Computed values

YAg3B [Pm-3m] by LDA => energy of formation 0.06 eV per atom
C15 ScAl2 [Fd-3m] by SCAN (remark: doubtful: it includes the strain energy of another functional's geometry) => energy of formation -0.52 eV per atom [experiment: formation enthalpy = -141.6 kJ/mol, or -0.4892 eV/atom (reaction calorimetry)]